Simulation summary

- PuYCsBr₆ (P-31c): r²SCAN+rVV10 electron DOS mass mde 7.5 m_e, effective density of states in the conduction band at 300 K 5.2e+20 cm^-3, spacing of the two lowest conduction bands in the spin channel of the CBM 0.00 eV, spin splitting between the conduction band edges 0.14 eV, density of states effective mass of holes 20 m_e, VB effective density of states at 300 K 2.3e+21 cm^-3